First-principles data

Q: What does DFT-r2SCAN give for HfO2 [P21/c] (baddeleyite structure, axes a < b < c, β = 100°, in compression along [100], other stresses relaxed)?
A: The [010] lateral strain at a longitudinal compressive strain of 12% is 4.3 % and the [010] lateral strain at a longitudinal compressive strain of 14% is 4.9 %.

Q: What does DFT-r2SCAN give for an ordered alloy with B on 1 of 8 Al sites in AlN [P63mc] (wurtzite structure, neutral Al7BN8 cell of symmetry P3m1, in tension along [0001], other stresses relaxed)?
A: The transverse strain perpendicular to the loading direction and to [2-1-10] at 1% tensile strain is -0.2 %, the transverse strain perpendicular to the loading direction and to [2-1-10] at 2.5% tensile strain is -0.4 %, the transverse strain perpendicular to the loading direction and to [2-1-10] at 5% tensile strain is -0.8 %, the transverse strain perpendicular to the loading direction and to [2-1-10] at 6.2% tensile strain is -1.0 %, the transverse strain perpendicular to the loading direction and to [2-1-10] at 7.5% tensile strain is -1.1 % and the transverse strain perpendicular to the loading direction and to [2-1-10] at 8.1% tensile strain is -1.2 %.